Simulation summary

Au3CaP2 [P63/mmc]
functional: r²SCAN+rVV10
lowest of the three principal plasma energies: 0.42 eV
solar absorptance αs (flat surface): 56 %
plasmonic quality factor −ε1/ε2 at 633 nm: 0.00
reflectance at 633 nm: 21 %

NaSrTl2 [Fm-3m], wavelength: 800, thickness: 10
functional: DFT-PBEsol
lowest of the three principal plasma energies: 5.80 eV
middle principal plasma frequency normalised by the highest: 1
reflectance at 800 nm: 84 %
plasmonic quality factor −ε1/ε2 at 800 nm: 2.09
lightness L*: 89
a* value: -4